trigonal In₂Bi₂Te₅ (space group No. 164) by r2SCAN+rVV10 → calculated E_gap 0.00 eV
tetragonal NaCsSe (space group No. 129) by r2SCAN+rVV10 → calculated E_gap 2.73 eV